Calculated properties

MgAlGaS2Se2 (P1) was studied in DFT-r2SCAN, where its excess enthalpy over a mechanical mixture of P1 MgGa2S2Se2 and P1 MgAl2S2Se2 equals 1.229 meV/atom.